Simulation summary

[r²SCAN+rVV10] OH-terminated amorphous Al2O3 (7.2 OH nm⁻²), reaction O-H* + MoOCl4 → O-MoOCl3* + HCl at a full inhibitor layer of aniline (bound by aniline + OH* → C6H6N* + H2O; 4.5 per nm²), in-plane cell area 1.11 nm² (remark: not checked against measurements; from a constrained structure, not a true saddle; one patch of a glass that a learned potential made; the adsorbed precursor is ionized, so this holds only at about one per cell; the slab has a lower form): surface reaction barrier starting from the adsorbed state = 3.22 eV
[rev-vdW-DF2//r²SCAN+rVV10] amorphous SiO2 with a surface OH concentration of 4.1 per nm², reaction O-H* + O-Hf(C5H5)(NMe2)2* → (O)2Hf(C5H5)(NMe2)* + HNMe2 (later ligand exchange; following O-H* + HfCp(NMe2)3 → O-Hf(C5H5)(NMe2)2* + HNMe2; the grafted Hf is bonded to one O of the surface), in-plane supercell area 1.45 nm² (remark: r2SCAN+rVV10 missed its lab check on barriers; one patch of a glass that a learned potential made): activation energy Ea = 0.35 eV, Ea,rev (from adsorbed products) = 0.71 eV, maximum uphill energy along the full pathway through desorption, from any state to any later one = 0.50 eV
[rev-vdW-DF2//r²SCAN+rVV10] β-Si3N4(0001) with 6.0 surface NH2 and 6.0 surface NH species per square nanometre, reaction Hf-N-H* + BCl3 → Hf-N-BCl2* + HCl (next cycle's ligand exchange; following N-H* + HfCl4 → N-HfCl3* + HCl and then N-HfCl3* + NH3 → N-HfCl2(NH2)* + HCl and then N-HfCl2(NH2)* + NH3 → N-HfCl(NH2)2* + HCl and then N-HfCl(NH2)2* + NH3 → N-Hf(NH2)3* + HCl; the grafted Hf is bonded to one N and two NH2 of the surface), in-plane supercell area 1.50 nm² (remark: r2SCAN+rVV10 missed its lab check on barriers): reaction barrier starting from an intermediate, E_act = 0.81 eV, ΔE‡ measured from the infinitely separated reactants = -1.62 eV, Eb,rev from an intermediate state = 1.23 eV, maximum uphill energy along the full pathway through desorption, from any state to any later one = 1.25 eV
[HSE06-D3(BJ)//r²SCAN+rVV10 with a ωB97M-V cluster correction] otherwise H-terminated Si(110), reaction Si2H6(g) → Si2H5* + H* (dissociative adsorption) at two bonded surface atoms (bare Ge and bare Ge), in-plane supercell area 1.25 nm² (remark: r2SCAN+rVV10 missed its lab check on barriers): barrier height referenced to the adsorbed state = 0.77 eV, ΔE‡ measured from the infinitely separated reactants = 0.27 eV, reverse barrier height Eb,rev = 2.18 eV, overall reaction barrier, maximum energy rise from any state to a subsequent state = 0.77 eV
[RPBE//r²SCAN+rVV10] bare Mo(110) surface, reaction SiMe3(NMe2) → C5H14NSi* + H* (by C-H scission; SiMe3(NMe2) = (dimethylamino)trimethylsilane), in-plane cell area 1.12 nm² (remark: r2SCAN+rVV10 missed its lab check on barriers): surface reaction barrier starting from the adsorbed state = 0.59 eV, transition-state level, with the zero of energy at the separated reactants = 1.13 eV
[rev-vdW-DF2//r²SCAN+rVV10] otherwise H-covered Ge(001)-2×1, strained by +1.5% in its plane, reaction Cl* + H* → HCl(g) (recombinative desorption) at neighbouring atoms of two dimers in one row (Ge-Cl and Ge-H), 2.64 nm² cell (remark: r2SCAN+rVV10 missed its lab check on barriers; no saddle was found): activation energy Ea = 1.92 eV
[r²SCAN on r²SCAN+rVV10 geometries] Si27C18O45H54 model of organosilicate glass (SiCOH) with a methyl-to-silicon ratio of 2:3, reaction Si-O + H2 → Si-H + H-O of one molecule with one Si-O bond, at the bond with the lowest TS energy found (remark: barely checked against measurements; the glass is a bond-switching model; probably about 0.2 eV too low, to judge by coupled cluster on molecules): activation energy relative to the molecule's lowest-energy state next to the bond = 2.37 eV
[r²SCAN+rVV10] AlN(0001), with NH2 on three in four of the top Al atoms and NH3 on the rest, reaction N-H* + Hf(OtBu)4 → N-Hf(OtBu)3* + tBuOH (Hf(OtBu)4 = tetrakis(tert-butoxo)hafnium), 1.00 nm² cell (remark: this method missed its lab check on barriers; crowded by its periodic images; the polar slab has an unscreened field): surface reaction barrier starting from the adsorbed state = 1.10 eV, transition-state level, with the zero of energy at the separated reactants = -0.03 eV
[HSE06-D3(BJ)//r²SCAN+rVV10] amorphous Ta2O5 with 4.7 OH per nm², reaction O-H* + Ru(PhEt)(Et-chd) → O-Ru(Et-chd)(PhEt·H)* (Ru(PhEt)(Et-chd) = (1-ethyl-1,4-cyclohexadiene)(ethylbenzene)ruthenium), 1.27 nm² cell (remark: r2SCAN+rVV10 missed its lab check on barriers; a lower path may exist; one patch of a glass that a learned potential made; the slab has a lower form): surface reaction barrier starting from the adsorbed state = 1.23 eV, transition-state level, with the zero of energy at the separated reactants = -0.47 eV
[rev-vdW-DF2//r²SCAN+rVV10] Ru(0001), with a quarter layer of O in hcp hollows (2×2), reaction WF6 → WF5* + F* (dissociative adsorption), 1.01 nm² cell (remark: r2SCAN+rVV10 missed its lab check on barriers; the saddle covers only part of the step): reaction barrier starting from an intermediate, E_act = 0.30 eV, ΔE‡ measured from the infinitely separated reactants = -0.56 eV, reverse barrier height Eb,rev = 0.06 eV, overall reaction barrier, maximum energy rise from any state to a subsequent state = 0.30 eV
[RPBE//r²SCAN+rVV10] otherwise hydrogen-covered silicon (001)-(2×1) surface, reaction SiH2Cl* + H* → SiH2* + HCl(g) (elimination from an adsorbed fragment; the group's Cl leaves with the other site's H, and its Si atom bonds to that site) at the two atoms of one dimer (Si-SiH2Cl and Si-H), in-plane supercell area 2.36 nm² (remark: not checked against measurements): barrier height with respect to the start of the path = 2.46 eV, Ea,rev (from adsorbed products) = 0.56 eV
[rev-vdW-DF2//r²SCAN+rVV10] H-terminated Si0.75Ge0.25(001)-(2×1), pseudomorphically strained to Si (−1.0%), reaction H* + H* → H2(g) (recombinative desorption) at the two atoms of one dimer (Ge-H and Ge-H), in-plane supercell area 2.36 nm² (remark: r2SCAN+rVV10 missed its lab check on barriers; one random arrangement of the alloy): activation energy Ea = 2.01 eV, Ea,rev (from adsorbed products) = 0.97 eV
[rev-vdW-DF2//r²SCAN+rVV10] unpassivated clean AlN(10-10) surface, reaction Si (adatom) + Al (top layer) → Si (top layer) + Al (adatom) (an adatom's exchange into the top layer), in-plane supercell area 1.23 nm² (remark: not checked against measurements): activation energy Ea = 1.52 eV, reverse barrier height Eb,rev = 1.45 eV
[r²SCAN+rVV10] clean (001) surface of silicon with 2×1 periodicity, reaction SiH4(g) → SiH3* + H* (dissociative adsorption; SiH3 goes to the C atom and H to the Si atom) at the two atoms of one dimer (bare Si and bare C), in-plane supercell area 2.36 nm² (remark: this method missed its lab check on barriers): barrier height referenced to the adsorbed state = 0.08 eV, ΔE‡ measured from the infinitely separated reactants = -0.23 eV, reverse barrier height Eb,rev = 1.98 eV, overall reaction barrier, maximum energy rise from any state to a subsequent state = 0.08 eV
[RPBE//r²SCAN+rVV10] bare (100) face of TiN, reaction Si(nPr)Cl3 → SiC3H7Cl2* + Cl* (Si(nPr)Cl3 = trichloro(propyl)silane), in-plane cell area 1.16 nm² (remark: r2SCAN+rVV10 missed its lab check on barriers; its electronic state is in doubt): surface reaction barrier starting from the adsorbed state = 0.83 eV, transition-state level, with the zero of energy at the separated reactants = 0.94 eV
[HSE06-D3(BJ)//r²SCAN+rVV10] H-passivated Si(001)-(2×1) with one As atom immediately below the reaction site, reaction H* + H* → H2(g) (recombinative desorption) at neighbouring atoms of two dimers in one row (Si-H and Si-H), in-plane supercell area 2.36 nm² (remark: r2SCAN+rVV10 missed its lab check on barriers; its electronic state is in doubt): activation energy Ea = 1.63 eV, Ea,rev (from adsorbed products) = 0.46 eV
[optB88-vdW//r²SCAN+rVV10] OH-terminated amorphous HfO2 (6.7 OH nm⁻²), reaction O-[C5H13O2Si]* + Hf(NEtMe)4 → O-Hf(NEtMe)3* + [C5H13O2Si]NEtMe* (Hf(NEtMe)4 = tetrakis(ethylmethylamido)hafnium) at a full inhibitor layer of trimethoxy(propyl)silane (bound by Si(nPr)(OMe)3 + H* → SiC5H13O2* + CH4O; 2.5 per nm²), less one molecule per cell,, in-plane cell area 1.19 nm² (remark: not checked against measurements; an unconfirmed saddle; crowded by its periodic images; one patch of a glass that a learned potential made): surface reaction barrier starting from the adsorbed state = 1.83 eV
[ωB97M-V//r²SCAN+rVV10] bare anatase TiO2(101), etch step CH3F(g) → CH3 (on 1 O) + F (on 1 Ti) (CH3F breaking its C-F bond), 1.16 nm² cell (remark: not checked against measurements): E(TS) − E(adsorbed state) = 1.74 eV, relative energy of the transition state, with the separated reactants as zero = 1.08 eV, transition-state energy relative to the final state, ETS − EFS = 2.35 eV
[r²SCAN+rVV10] otherwise bare In0.25Ga0.75N(10-10), reaction H* + H* → H2(g) (recombinative desorption) at two bonded surface atoms (Ga-H and N-H), in-plane supercell area 1.39 nm² (remark: this method missed its lab check on barriers; one random arrangement of the alloy): activation energy Ea = 2.40 eV, Ea,rev (from adsorbed products) = 0.67 eV
[PBE0-D3(BJ) on r²SCAN+rVV10 geometries] hydrogenated amorphous silicon, with 10% H (modelled as H12Si108), reaction Si-Si + H2O → Si-OH + H-Si of one molecule with one Si-Si bond, at the bond with the lowest transition state found (remark: barely checked against measurements; a learned potential made the glass; probably about 0.2 eV too low, to judge by coupled cluster on molecules): activation energy relative to the molecule's lowest-energy state next to the bond = 0.93 eV
[RPBE//r²SCAN+rVV10] bare (001) face of tetragonal-phase SrTiO3, terminated by a SrO plane, etch step SF4(g) → F (on 2 Sr) + F (on 3 Sr and 1 Ti) + SF2 (on 2 O and 2 Sr) (SF4 breaking its S-F bond), 1.21 nm² slab cell (remark: not checked against measurements; the path starts from an adduct; the saddle covers only a later part of the step): reaction barrier with respect to the path's starting point = 0.00 eV, relative energy of the transition state, with the separated reactants as zero = -2.05 eV
[r²SCAN+rVV10] unpassivated clean InP(110) surface, reaction Te (adatom) + P (top layer) → Te (top layer) + P (adatom) (an adatom's exchange into the top layer), in-plane supercell area 1.47 nm² (remark: not checked against measurements; a lower path may exist): activation energy Ea = 1.61 eV, reverse barrier height Eb,rev = 1.00 eV
[r²SCAN+rVV10] otherwise bare InP(110), reaction C2H5* → H* + C2H4(g) (β-hydride elimination; the group's β H atom goes to a surface P atom that is bonded to its site) at two bonded surface atoms (In-C2H5 and bare P), in-plane supercell area 1.47 nm² (remark: not checked against measurements; the reference surface relaxed to a lower form): activation energy Ea = 1.03 eV, Ea,rev (from adsorbed products) = 0.54 eV
[rev-vdW-DF2//r²SCAN+rVV10] amorphous WO3 slab with a surface OH density of 4.1 per nm², modeling the native oxide on tungsten, reaction MoCl5 → MoCl4* + Cl* at a full inhibitor layer of bis(dimethylamino)dimethylsilane (bound by SiMe2(NMe2)2 + 2 H* → SiC4H13N* + C2H7N; 2.0 per nm²), in-plane cell area 1.46 nm² (remark: not checked against measurements; from a constrained structure, not a true saddle; one patch of a glass that a learned potential made; the reference layer relaxed to a lower form): surface reaction barrier starting from the adsorbed state = 0.50 eV
[rev-vdW-DF2//r²SCAN+rVV10] hydroxylated rutile SnO2(110) with 4.7 terminal and 4.7 bridging OH groups per nm², reaction O-H* + GaEt3 → O-GaEt2* + C2H6 (first ligand exchange), in-plane supercell area 1.29 nm² (remark: r2SCAN+rVV10 missed its lab check on barriers; other bonds change too; sensitive to the slab's thickness): barrier height referenced to the adsorbed state = 0.50 eV, ΔE‡ measured from the infinitely separated reactants = -0.34 eV, Ea,rev (from adsorbed products) = 1.80 eV, maximum uphill energy along the full pathway through desorption, from any state to any later one = 0.50 eV
[rev-vdW-DF2//r²SCAN+rVV10] bare Co(0001) surface, reaction Zr(NMe2)4 → Zr(NMe2)3* + NMe2* (Zr(NMe2)4 = tetrakis(dimethylamido)zirconium), in-plane cell area 0.84 nm² (remark: r2SCAN+rVV10 missed its lab check on barriers; crowded by its periodic images): surface reaction barrier starting from the adsorbed state = 0.51 eV, transition-state level, with the zero of energy at the separated reactants = -1.85 eV
[r²SCAN+rVV10] unpassivated clean GaAs(110) surface, reaction P (adatom) + As (top layer) → P (top layer) + As (adatom) (an adatom's exchange into the top layer), in-plane supercell area 1.35 nm² (remark: not checked against measurements; a lower path may exist): activation energy Ea = 0.65 eV, reverse barrier height Eb,rev = 0.70 eV
[r²SCAN+rVV10] hydrogenated amorphous silicon carbonitride (SiCN:H) with 39% H (modelled as Si36N22C28H54), reaction Si-N + H2S → Si-SH + H-N of one molecule with one Si-N bond, mean over 3 typical bonds (remark: barely checked against measurements; the glass is a bond-switching model; probably about 0.2 eV too low, to judge by coupled cluster on molecules; many such bonds gave no path; at some sites the attacked bond doesn't fully break): activation energy relative to the molecule's lowest-energy state next to the bond = 1.73 eV
[RPBE//r²SCAN+rVV10] clean AlN(11-20), reaction Mg (adatom) + Al (top layer) → Mg (top layer) + Al (adatom) (an adatom's exchange into the top layer), 1.07 nm² cell (remark: not checked against measurements): activation energy Ea = 1.46 eV, reverse barrier height Eb,rev = 0.94 eV
[RPBE//r²SCAN+rVV10] bare W(110) surface, reaction C4H12NSi* + H2 → C4H13NSi + H* at a full inhibitor layer of bis(dimethylamino)dimethylsilane (bound by SiMe2(NMe2)2 → SiC4H12N* + C2H6N*; 1.3 per nm²), in-plane cell area 1.48 nm² (remark: r2SCAN+rVV10 missed its lab check on layers' densities and losses; the products lie above the transition state; the saddle covers only an earlier part of the step; the saddle may be that of another motion): surface reaction barrier starting from the adsorbed state = 0.43 eV, transition-state level, with the zero of energy at the separated reactants = 0.45 eV
[r²SCAN on r²SCAN+rVV10 geometries] vitreous HfSiO4, reaction Hf-O + H2O → Hf-OH + H-O of one molecule with one Hf-O bond, r(Hf–O) = 2.01 Å, θ(Hf–O–Si) = 103°, one bond selected for low ETS, attacked Hf CN = 6 (O), leaving O CN = 1 (Si) + 1 (Hf) (remark: barely checked against measurements; a learned potential made the glass; other bonds change too; probably about 0.2 eV too low, to judge by coupled cluster on molecules; the search is unsure in glasses with a metal; next to no barrier is left with zero-point energy; the attacked bond doesn't fully break): activation energy relative to the molecule's lowest-energy state next to the bond = 0.05 eV
[optB88-vdW//r²SCAN+rVV10] hydroxylated monoclinic ZrO2(-111) facet bearing 4.5 bridging OH groups per square nanometer, reaction O-H* + HfCp2Cl2 → O-Hf(C5H5)Cl2* + CpH (HfCp2Cl2 = dichlorobis(cyclopentadienyl)hafnium), in-plane cell area 1.33 nm² (remark: r2SCAN+rVV10 missed its lab check on barriers; a higher saddle may lie on the way; a lower path may exist; includes a rearrangement of the surface; other bonds change too): surface reaction barrier starting from the adsorbed state = 1.15 eV